Formula; Space group; System; Theory; Remark; Result
Ir2Sc3; P-3m1; 193Ir Mössbauer spectrum; DFT-r2SCAN; -; "iridium quadrupole splitting Δ -1.48 mm/s; zz component of the Ir electric-field-gradient tensor in its principal axis system -9.58 ×10²¹ V/m²; EFG asymmetry (Ir) 0.00"
Cu2Y2O2SeS; P4mm; -; r2SCAN + spin-orbit coupling; -; undoped conductivity σ divided by scattering time τ at 900 K 7.7e-05 ×10¹⁸ per Ω m s
PbI2/BiOI bilayer; -; -; HSE06 with a spin-orbit shift; -; "calculated band gap of BiOI 1.938 eV; calculated band gap of PbI2 2.450 eV"
rhombohedral AgBiSe2; R-3m; Se vacancy; DD-RSH-CAM; further charges may be stable; "charge-state transition level (2+/0) referenced to the VBM 0.43 eV; charge-state transition level (2+/0) under the CBM 0.25 eV"
ZrSe3 (001)/orthorhombic BiVO4 (010); -; -; r2SCAN+rVV10 with HSE06 band edges; this method missed its lab check; conduction-band offset (ZrSe3 minus BiVO4) -0.25 eV
Ga2Ir4NiFe; P4/mmm; -; DFT-r2SCAN; -; "zz component of the Ir electric-field-gradient tensor in its principal axis system 0.40 ×10²¹ V/m²; EFG asymmetry (Ir) 0.98; Ir quadrupolar coupling magnitude 7.82 MHz; highest-frequency Ir NQR line 4.49 MHz"
Zn3Pt2Ba; Cmcm; -; DFT-r2SCAN; -; "zz component of the Pt electric-field-gradient tensor in its principal axis system -26.0 ×10²¹ V/m²; EFG asymmetry (Pt) 0.29"
RuSb2 (010)/Bi2Te2Se (0001); -; -; r2SCAN+rVV10 with HSE06 band edges; this method missed its lab check; "valence-band offset (RuSb2 minus Bi2Te2Se) 0.24 eV; conduction-band offset (RuSb2 minus Bi2Te2Se) 0.52 eV"
Pt9MnSb2; P4/mmm; -; r2SCAN + spin-orbit coupling; -; "magnetocrystalline anisotropy constant 0.22 MJ/m³; magnetocrystalline anisotropy energy 0.27 meV per magnetic atom"
W2BaTeO9; P2_1; antisite tellurium on the tungsten sublattice (Te_W), site 2a at 0.28 0.52 0.26; r2SCAN with HSE06 band edges; -; "charge-state transition level (+/0) referenced to the VBM 1.35 eV; charge-state transition level (+/0) under the CBM 3.26 eV; charge-state transition level (0/2-) referenced to the VBM 3.19 eV; charge-state transition level (0/2-) under the CBM 1.42 eV"
grossular (Al2Ca3Si3O12); -; antisite aluminum on the silicon sublattice (Al_Si), in the growth that favours it most; r2SCAN with HSE06 band edges; further charges may be stable; formation energy (EF = Eg/2) -0.55 eV
NiCo3Mg2; R-3m; -; r2SCAN + spin-orbit coupling; -; "magnetocrystalline anisotropy constant 1.89 MJ/m³; magnetocrystalline anisotropy energy 0.23 meV per magnetic atom; anisotropy field Ba 6.2 T; magnetic hardness parameter 2.00; BH_max limit 118 kJ/m³"
Sr3(BO3)2; R-3c; at 300 K; DFT-r2SCAN; -; "median MFP of heat-carrying phonons 2.1 nm; median phonon lifetime (heat-carrying modes) 1.2 ps"
AuCu6Pt; P4/mmm; 197Au Mössbauer spectrum; DFT-r2SCAN; -; "gold quadrupole splitting Δ -0.08 mm/s; zz component of the Au electric-field-gradient tensor in its principal axis system -0.74 ×10²¹ V/m²; EFG asymmetry (Au) 0.00"
GaIrHfSc; P4mm; 193Ir Mössbauer spectrum; DFT-r2SCAN; -; "iridium quadrupole splitting Δ -1.40 mm/s; zz component of the Ir electric-field-gradient tensor in its principal axis system -9.06 ×10²¹ V/m²; EFG asymmetry (Ir) 0.00"
ZnInGaO4 (IGZO); R3m; chromium on the zinc site (Cr_Zn); DD-RSH-CAM; -; "charge-state transition level (3+/2+) referenced to the VBM 0.53 eV; charge-state transition level (3+/2+) under the CBM 3.93 eV; charge-state transition level (2+/+) referenced to the VBM 2.30 eV; charge-state transition level (2+/+) under the CBM 2.16 eV"
Pt6AgSb; Fm-3m; -; DFT-r2SCAN; -; "zz component of the Pt electric-field-gradient tensor in its principal axis system 20.2 ×10²¹ V/m²; EFG asymmetry (Pt) 0.01"
orthorhombic perovskite BaTiO3 (100)/BiSe2 (100); -; -; r2SCAN+rVV10 with HSE06 band edges; -; "valence-band offset (BaTiO3 minus BiSe2) -2.60 eV; conduction-band offset (BaTiO3 minus BiSe2) 0.21 eV"
Bi2AgBa6I3; C2/m; -; r2SCAN+rVV10; -; "distance between the nearest barium and silver atoms 3.32 Å; distance between the nearest barium and bismuth atoms 3.42 Å; distance between the nearest barium and iodine atoms 3.62 Å"
AlGaHgSe4; I-4; -; r2SCAN+rVV10; -; "zz component of the Hg electric-field-gradient tensor in its principal axis system 4.27 ×10²¹ V/m²; EFG asymmetry (Hg) 0.00; Hg quadrupolar coupling magnitude 39.9 MHz; highest-frequency Hg NQR line 20.0 MHz"
Cu2Co2Ca3P4; P-3m1; -; r2SCAN + spin-orbit coupling; -; "magnetocrystalline anisotropy constant 0.025 MJ/m³; magnetocrystalline anisotropy energy 0.015 meV per magnetic atom"
Nb2CaO4; Pbcm; oxygen vacancy (V_O), site 4d at 0.49 0.64 0.25; r2SCAN with HSE06 band edges; -; emission peak energy for radiative hole capture in charge state -1 1.26 eV
HgZnTe2; R3m; -; r2SCAN+rVV10; -; "rms atomic displacement of mercury per Cartesian direction at 0 K 0.048 Å; rms atomic displacement of zinc per Cartesian direction at 0 K 0.052 Å; rms atomic displacement of tellurium per Cartesian direction at 0 K 0.043 Å"
ZrTi2AuC; P4/mmm; 197Au Mössbauer spectrum; DFT-r2SCAN; -; "gold quadrupole splitting Δ 0.37 mm/s; zz component of the Au electric-field-gradient tensor in its principal axis system 3.47 ×10²¹ V/m²; EFG asymmetry (Au) 0.00"